{"formula": "Cs2AgAlF6", "sg": "Fm-3m", "xc": "r²SCAN", "magnetization M [μB/atom]": 0.0}
{"formula": "NaUN2", "sg": "I41/amd", "xc": "GGA-PBE", "magnetization M [μB/atom]": 0.0}
{"formula": "Ba3Hf2Ta2O12", "sg": "P-4m2", "case": "temperature: 1200", "xc": "PET-MAD corrected by r2SCAN, by classical dynamics at 300 K", "linear thermal expansion coefficient at 300 K from molecular dynamics with a DFT-corrected potential [10⁻⁶/K]": 7.0}
{"formula": "Cs2TlVF6", "sg": "Fm-3m", "xc": "HSE", "calculated energy gap [eV]": 3.7}